Computed values

When the gas-phase oxidative addition NbCp(CO)3 + SiH2Cl2 → NbH(SiHCl2)Cp(CO)3 is calculated with ωB97X-D3(BJ), the net atomic charge of Nb in the product from Hirshfeld population analysis is 0.30 e.